Computed values

Formula, Case, Functional, Remark, Optical mass for the same number of electrons added to the frozen bands of the undoped host [m₀], Bare plasma energy for the same number of electrons in the rigid bands of the undoped host [eV]
α-Ga2O3 (R-3c) with Hf on 6.25% of the Ga sites (2.6×10²¹ cm⁻³), "periodic array of neutral dopants, at the undoped r2SCAN lattice, no spin-orbit coupling", HSE06 on r²SCAN geometries, this method missed its lab check, 0.513, 2.64
Re-doped 2H-MoS2 (P63/mmc) with 4.17% of Mo sites substituted (7.7×10²⁰ cm⁻³), "bulk layered crystal, periodic array of neutral dopants, at the undoped r2SCAN+rVV10 lattice, no spin-orbit coupling", LAK on r²SCAN+rVV10 geometries, the same calculation in HSE06 missed its lab check, 0.731, 1.20